With r²SCAN+rVV10, we obtain for single Zr adatom on a free-standing pristine hexagonal SiO2 bilayer (remark: not checked against measurements; assumes that the spin changes freely) a through-plane migration barrier across the sheet from the deepest site of 2.32 eV.
Calculations on one Rh atom on free-standing monolayer h-BN with a six-atom hole (one ring) whose 6 rim atoms each carry one H with r²SCAN+rVV10 (remark: not checked against measurements; leaving the opening costs more) yield a through-plane migration barrier across the sheet from the deepest site of 0.94 eV.
With HSE06+rVV10 on r²SCAN+rVV10 geometries, we obtain for single Ru atom on freestanding pristine monolayer PtS2 in the 1T phase (remark: not checked against measurements; may not be converged; assumes that the spin changes freely) a through-plane migration barrier across the sheet from the deepest site of 2.02 eV.
With rev-vdW-DF2, we obtain for one Au atom on free-standing monolayer 1H-TaS2 with one Ta vacancy (remark: not checked against measurements; leaving the opening costs more) a through-plane migration barrier across the sheet from the deepest site of 1.45 eV.
With r²SCAN+rVV10 on rev-vdW-DF2 geometries, we obtain for one Cu atom on free-standing monolayer 1H-TaS2 with one Ta vacancy (remark: not checked against measurements; leaving the opening costs more; noisy, as this method makes the sheet falsely magnetic) a through-plane migration barrier across the sheet from the deepest site of 0.75 eV.
Calculations on single Mg atom on freestanding 1T-SnS2 monolayer with two S vacancies at nearest sites on opposite faces with r²SCAN+rVV10 (remark: not checked against measurements; may not be converged) yield a through-plane migration barrier across the sheet from the deepest site of 2.86 eV.
With r²SCAN+rVV10, we obtain for one Mo atom on free-standing monolayer 1H-MoS2 with O in place of both S atoms of one column (remark: not checked against measurements; assumes that the spin changes freely) a through-plane migration barrier across the sheet from the deepest site of 3.75 eV.
Calculations on Rh adatom on free-standing O-doped 1H-MoTe2 monolayer (one upper-face Te replaced by O) with HSE06+rVV10 on r²SCAN+rVV10 geometries (remark: not checked against measurements) yield a through-plane migration barrier across the sheet from the deepest site of 1.68 eV.
Calculations on one Au atom on free-standing monolayer 1H-MoS2 with a vacancy of one Mo and three of its S neighbours (cut from the upper face) with RPBE on r²SCAN+rVV10 geometries (remark: not checked against measurements; leaving the opening costs more) yield a through-plane migration barrier across the sheet from the deepest site of 0.73 eV.
With r²SCAN+rVV10, we obtain for one Rh atom on free-standing 1L 1H-MoS2 with a 21.8°-misoriented 5-7 tilt boundary with S-S bonds (remark: not checked against measurements; assumes that the spin changes freely; leaving the opening costs more) a through-plane migration barrier across the sheet from the deepest site of 1.86 eV.
With HSE06+rVV10 on r²SCAN+rVV10 geometries, we obtain for lone Sr atom on a substrate-free pristine GaS single layer (remark: not checked against measurements) a through-plane migration barrier across the sheet from the deepest site of 3.18 eV.
With r²SCAN+rVV10, we obtain for single Mo atom on freestanding pristine monolayer PtSe2 in the 1T phase (remark: not checked against measurements) a through-plane migration barrier across the sheet from the deepest site of 2.21 eV.
Calculations on one Mn atom on a free-standing InSe monolayer missing one Se atom from its upper face with HSE06+rVV10 on r²SCAN+rVV10 geometries (remark: not checked against measurements; leaving the opening costs more) yield a through-plane migration barrier across the sheet from the deepest site of 1.51 eV.
With r²SCAN+rVV10, we obtain for Ru on free-standing pristine 1L 1H-MoS2 under +6% biaxial strain (tensile) (remark: not checked against measurements; may not be converged; assumes that the spin changes freely) a through-plane migration barrier across the sheet from the deepest site of 1.39 eV.
With r²SCAN+rVV10, we obtain for one calcium atom on free-standing monolayer 1H-MoS2 with one molybdenum vacancy (remark: not checked against measurements; assumes that the spin changes freely; leaving the opening costs more) a through-plane migration barrier across the sheet from the deepest site of 1.73 eV.
With rev-vdW-DF2 on r²SCAN+rVV10 geometries, we obtain for single Ti atom on freestanding 1H-MoS2 monolayer with two adjacent S vacancies in the top S layer (remark: not checked against measurements) a through-plane migration barrier across the sheet from the deepest site of 3.06 eV.
With r²SCAN+rVV10, we obtain for Mo single atom on pristine 1H-phase WSe2 monolayer, free-standing (remark: not checked against measurements; assumes that the spin changes freely; a lower state that displaces an atom of the sheet isn't counted) a through-plane migration barrier across the sheet from the deepest site of 1.37 eV.
With rev-vdW-DF2 on r²SCAN+rVV10 geometries, we obtain for lone Fe atom on a substrate-free pristine GaS single layer (remark: not checked against measurements) a through-plane migration barrier across the sheet from the deepest site of 2.22 eV.
Calculations on one Ti atom on free-standing monolayer 1H-MoSe2 with a vacancy of one Mo and all its six Se neighbours with rev-vdW-DF2 on r²SCAN+rVV10 geometries (remark: not checked against measurements; may not be converged; the empty opening is metastable; leaving the opening costs more) yield a through-plane migration barrier across the sheet from the deepest site of 0.58 eV.
With RPBE on r²SCAN+rVV10 geometries, we obtain for Mo adatom on free-standing O-doped 1H-WS2 monolayer (one upper-face S replaced by O) (remark: not checked against measurements; assumes that the spin changes freely; a lower state that displaces an atom of the sheet isn't counted) a through-plane migration barrier across the sheet from the deepest site of 4.16 eV.
With rev-vdW-DF2 on r²SCAN+rVV10 geometries, we obtain for one platinum atom on free-standing monolayer 1H-MoS2 with one molybdenum vacancy (remark: not checked against measurements; leaving the opening costs more) a through-plane migration barrier across the sheet from the deepest site of 0.66 eV.
Calculations on single Al atom on freestanding 1T-SnS2 monolayer with two S vacancies at nearest sites on opposite faces with r²SCAN+rVV10 (remark: not checked against measurements) yield a through-plane migration barrier across the sheet from the deepest site of 1.75 eV.
With rev-vdW-DF2 on r²SCAN+rVV10 geometries, we obtain for one Ta atom on a free-standing GaS monolayer missing one S atom from its upper face (remark: not checked against measurements; the top is a crossing of two electronic states; assumes that the spin changes freely) a through-plane migration barrier across the sheet from the deepest site of 3.94 eV.
Calculations on an isolated Ta atom on suspended single-layer h-BN with a V_B defect whose 3 nearest-neighbour atoms are replaced by O with rev-vdW-DF2 on r²SCAN+rVV10 geometries (remark: not checked against measurements; assumes that the spin changes freely) yield a through-plane migration barrier across the sheet from the deepest site of 1.87 eV.
With rev-vdW-DF2 on r²SCAN+rVV10 geometries, we obtain for single Co atom on freestanding graphene with a divacancy whose 4 edge carbons each bind a single H (remark: not checked against measurements; assumes that the spin changes freely) a through-plane migration barrier across the sheet from the deepest site of 1.33 eV.
Calculations on single Ta atom on freestanding 1T-SnS2 monolayer with two S vacancies at nearest sites on opposite faces with RPBE on r²SCAN+rVV10 geometries (remark: not checked against measurements; a lower state that displaces an atom of the sheet isn't counted) yield a through-plane migration barrier across the sheet from the deepest site of 0.64 eV.
With RPBE on r²SCAN+rVV10 geometries, we obtain for single Mg atom on freestanding pristine monolayer PtSe2 in the 1T phase (remark: not checked against measurements; may not be converged) a through-plane migration barrier across the sheet from the deepest site of 2.01 eV.
Calculations on one Hf atom on free-standing pristine monolayer 1H-MoS2 with r²SCAN+rVV10 (remark: not checked against measurements; assumes that the spin changes freely; a lower state that displaces an atom of the sheet isn't counted) yield a through-plane migration barrier across the sheet from the deepest site of 2.62 eV.
Calculations on an In adatom on suspended graphene containing a divacancy (DV) with r²SCAN+rVV10 (remark: not checked against measurements; leaving the opening costs more) yield a through-plane migration barrier across the sheet from the deepest site of 0.95 eV.
Calculations on single Al atom on freestanding 1T-PtS2 monolayer with two S vacancies at nearest sites on opposite faces with HSE06+rVV10 on r²SCAN+rVV10 geometries (remark: not checked against measurements; the empty opening is metastable; leaving the opening costs more; a lower state that displaces an atom of the sheet isn't counted) yield a through-plane migration barrier across the sheet from the deepest site of 1.33 eV.
Calculations on one Hf atom on free-standing monolayer InSe with one Se vacancy in the upper face with rev-vdW-DF2 on r²SCAN+rVV10 geometries (remark: not checked against measurements; may not be converged; the atom pulls one of the sheet's from its place; the highest hop lies on one face, not in the crossing; a lower state that displaces an atom of the sheet isn't counted) yield a through-plane migration barrier across the sheet from the deepest site of 1.34 eV.
Calculations on single Cr atom on freestanding 1T-PtS2 monolayer with two S vacancies at nearest sites on opposite faces with HSE06+rVV10 on r²SCAN+rVV10 geometries (remark: not checked against measurements; may not be converged; the empty opening is metastable; the highest hop lies on one face, not in the crossing; leaving the opening costs more; a lower state that displaces an atom of the sheet isn't counted) yield a through-plane migration barrier across the sheet from the deepest site of 0.04 eV.